Computed values

Within MS2, Rh (#225) is found to have an electronic density of states near the Fermi level (within about 0.4 eV) of 1.254 states/eV per atom. Neutral Ti_{Co} in TiNbCo4 (#216) (24 atoms per supercell) was studied in r2SCAN, where its electronic density of states near the Fermi level (within about 0.4 eV) equals 1.260 states/eV per atom. S substituting for N (site 2 of 2) in delta-MoN (P63mc) (1 in 16) was studied in r2SCAN (remark: doubtful: the average over energy may be far from the value at the Fermi level itself, and can even change the other way), where its electronic density of states near the Fermi level (within about 0.4 eV) equals 0.396 states/eV per atom. NbWS2Se2 (#187) was studied in LDA (remark: doubtful), where its electronic density of states near the Fermi level (within about 0.4 eV) equals 0.410 states/eV per atom. Al_{Si} (next to 6 Co, 1 Ru and 6 Si) in RuCo3Si4 (#146) (with 12.5% aluminum) was studied in PBEsol, where its electronic density of states near the Fermi level (within about 0.4 eV) equals 0.591 states/eV per atom, its spin polarization near the Fermi level equals -20.66 %, its net μ_spin per cell equals 2.122 μB and its largest atomic spin magnetic moment equals 0.336 μB. Within PBE, a neutral Ge vacancy in WGeSi (I4mm) (27-atom cell) is found to have an electronic density of states near the Fermi level (within about 0.4 eV) of 0.348 states/eV per atom. Neutral V_{Nb} (site 1 of 2) in NbSiC2 (#156) (32 atoms per supercell) was studied in PBE, where its electronic density of states near the Fermi level (within about 0.4 eV) equals 0.239 states/eV per atom. Neutral V_{Si} (site 2 of 2) in SnSi2Ge3 (#156) (24 atoms per supercell) was studied in r2SCAN, where its electronic density of states near the Fermi level (within about 0.4 eV) equals 0.187 states/eV per atom. Within r2SCAN, Si4C3Ge (Pmm2) is found to have an electronic density of states near the Fermi level (within about 0.4 eV) of 0.100 states/eV per atom. Zn_{Si} (site 2 of 4) in TiPt3Si4 (#6) (1 of 16 replaced) was studied in WC, where its electronic density of states near the Fermi level (within about 0.4 eV) equals 0.492 states/eV per atom. Zr substituting for Ba in BaN2 (C2/c) (25% Zr) was studied in WC, where its electronic density of states near the Fermi level (within about 0.4 eV) equals 0.476 states/eV per atom. Within PBEsol, neutral V_{Zr} in ordered Zr0.4Ti0.6N (#12) (30 atoms per supercell) is found to have an electronic density of states near the Fermi level (within about 0.4 eV) of 0.320 states/eV per atom. Ta_{Nb} (site 1 of 2) in Nb2WMoS8 (#156) (with 16.7% tantalum) was studied in GFN1-xTB (tight binding), where its electronic density of states near the Fermi level (within about 0.4 eV) equals 0.468 states/eV per atom. A neutral Ta vacancy (site 2 of 2) in HfTa4C5 (C2/m) (30-atom cell) was studied in PBEsol, where its electronic density of states near the Fermi level (within about 0.4 eV) equals 0.252 states/eV per atom. Within PW91, As_{Si} (site 2 of 2) in TaTi3Si4 (#47) (with 25% arsenic) is found to have an electronic density of states near the Fermi level (within about 0.4 eV) of 0.561 states/eV per atom. W_{Nb} in TiNbGe2Si2 (#5) (with 16.7% tungsten) was studied in PBEsol, where its electronic density of states near the Fermi level (within about 0.4 eV) equals 0.329 states/eV per atom. Within revPBE, ordered Ta0.5Nb0.5Co2 (#164) is found to have an electronic density of states near the Fermi level (within about 0.4 eV) of 1.460 states/eV per atom, a spin polarization near the Fermi level of -9.81 % and a largest atomic spin magnetic moment of 0.862 μB. Within vdW-DF, Si substituting for Ga (site 2 of 2) in GaB2As3 (P3m1) (16.7% Si) is found to have an electronic density of states near the Fermi level (within about 0.4 eV) of 0.193 states/eV per atom. Within r2SCAN, In_{Mg} in MgCu4Sn (#216) (1 of 4 replaced) is found to have an electronic density of states near the Fermi level (within about 0.4 eV) of 0.161 states/eV per atom. Neutral V_{Cu} in CuRh2Se4 (#141) (28 atoms per supercell) was studied in PBEsol, where its electronic density of states near the Fermi level (within about 0.4 eV) equals 0.500 states/eV per atom. A neutral In-on-Ag antisite (site 2 of 4) in AuAg9In2 (P4/mmm) (24-atom cell) was studied in r²SCAN+D3(BJ) (remark: doubtful), where its electronic density of states near the Fermi level (within about 0.4 eV) equals 0.277 states/eV per atom. Within r²SCAN+rVV10, neutral V_{Ni} in PtNiSi2 (#26) (32 atoms per supercell) is found to have an electronic density of states near the Fermi level (within about 0.4 eV) of 0.251 states/eV per atom. NbSSe (#187) was studied in rev-vdW-DF2 (remark: doubtful), where its electronic density of states near the Fermi level (within about 0.4 eV) equals 0.698 states/eV per atom. A neutral C interstitial in PdNiSi4 (R-3m) (24-atom cell) was studied in optB88-vdW, where its electronic density of states near the Fermi level (within about 0.4 eV) equals 0.297 states/eV per atom. Within PBEsol, TiCo2Be (Fm-3m) is found to have an electronic density of states near the Fermi level (within about 0.4 eV) of 0.312 states/eV per atom. As_{Se} (next to 2 Hf and 1 Ta) in HfZrTa2Se8 (#10) (with 6.25% arsenic) was studied in r²SCAN+D3(BJ), where its electronic density of states near the Fermi level (within about 0.4 eV) equals 0.350 states/eV per atom. Within PBE, Zn substituting for Fe (site 1 of 2) in Fe2CoPt2Ni3 (C2/m) (12.5% Zn) is found to have an electronic density of states near the Fermi level (within about 0.4 eV) of 0.871 states/eV per atom, a spin polarization near the Fermi level of -53.16 %, a net μ_spin per cell of 37.59 μB and a largest atomic spin magnetic moment of 2.965 μB. Ag_{Pt} in MnPt2Ni9 (#10) (1 of 4 replaced) was studied in PBE, where its electronic density of states near the Fermi level (within about 0.4 eV) equals 1.275 states/eV per atom, its spin polarization near the Fermi level equals -41.66 %, its net μ_spin per cell equals 18.89 μB and its largest atomic spin magnetic moment equals 3.330 μB. NbWS3Se (C2/m) was studied in vdW-DF-C09 (remark: doubtful), where its electronic density of states near the Fermi level (within about 0.4 eV) equals 0.466 states/eV per atom. ZrNbN2 (#187) was studied in PBE, where its electronic density of states near the Fermi level (within about 0.4 eV) equals 0.376 states/eV per atom. Within r2SCAN, Li4CuFeCl8 (#12) is found to have an electronic density of states near the Fermi level (within about 0.4 eV) of 0.137 states/eV per atom, a spin polarization near the Fermi level of -91.00 % and a largest atomic spin magnetic moment of 3.735 μB. In_{Si} (next to 6 Ni and 3 Pd) in Pd3Ni3GeSi2 (#174) (with 16.7% indium) was studied in PBEsol, where its electronic density of states near the Fermi level (within about 0.4 eV) equals 0.328 states/eV per atom.